First-principles data

PBEsol predicts that ScNiC2 (Amm2) has a magnetic moment of 0.00 Bohr magnetons per atom. rev-vdW-DF2 gives BS (C2/m) a magnetic moment of 0.00 Bohr magnetons per atom. r²SCAN+rVV10 predicts that Sc2TeS2 (Immm) has a magnetic moment of 0.00 Bohr magnetons per atom. r²SCAN+rVV10 predicts that TlIn4Bi3 (I4/mcm) has a magnetic moment of 0.00 Bohr magnetons per atom. r2SCAN predicts that Ge5S6 (F-43m) has a magnetic moment of 0.00 Bohr magnetons per atom. HSE06 gives BeAl2GeN4 (Pmn2_1) a magnetic moment of 0.00 Bohr magnetons per atom. r²SCANh gives Ga2GeTe (I-42d) a magnetic moment of 0.00 Bohr magnetons per atom. r²SCAN+rVV10 predicts that Ca3YCoHf5Ti6O28 (P1) has a magnetic moment of 0.00 Bohr magnetons per atom. r²SCAN+U predicts that Sr2AgCuO4 (C2/m) has a magnetic moment of 0.00 Bohr magnetons per atom. r²SCAN+rVV10 gives YIrTe (F-43m) a magnetic moment of 0.00 Bohr magnetons per atom. r2SCAN predicts that Na2Li2NbO4 (P2/c) has a magnetic moment of 0.00 Bohr magnetons per atom. r2SCAN gives SrAuAl4 (Cmcm) a magnetic moment of 0.00 Bohr magnetons per atom. HSE06 predicts that BaZn(CO3)2 (R-3c) has a magnetic moment of 0.00 Bohr magnetons per atom. r²SCAN+U predicts that Cu3MoO6 (Pa-3) has a magnetic moment of 0.00 Bohr magnetons per atom. r2SCAN gives Co2OsSi4 (I4_1/a) a magnetic moment of 0.00 Bohr magnetons per atom. r2SCAN gives double perovskite Sr2AlSbO6 a magnetic moment of 0.00 Bohr magnetons per atom. r2SCAN gives CsCo2S2 (I4/mmm) (remark: the magnetic order is undecided) a magnetic moment of 0.00 Bohr magnetons per atom. r²SCAN+rVV10 gives KAlSb4 (Pnma) a magnetic moment of 0.00 Bohr magnetons per atom. HSE06+D3 predicts that LaCu2AlTe4 (I-42m) has a magnetic moment of 0.00 Bohr magnetons per atom. r²SCAN+rVV10 gives KReO4 (I4_1/a) a magnetic moment of 0.00 Bohr magnetons per atom. r2SCAN predicts that In6MoO12 (R-3) has a magnetic moment of 0.00 Bohr magnetons per atom. r2SCAN predicts that tetragonal WSi2 has a magnetic moment of 0.00 Bohr magnetons per atom. r²SCAN+rVV10 predicts that Ag2MgGeTe4 (Pc) has a magnetic moment of 0.00 Bohr magnetons per atom. r²SCAN+rVV10 predicts that LaB (R-3m) has a magnetic moment of 0.00 Bohr magnetons per atom.